MgO (Fm-3m), B on Mg's site, charge +1, C3v symmetry by RPBE at r²SCAN's lattice -> average B–O bond length over 3 bonds to the defect B 1.419 angstrom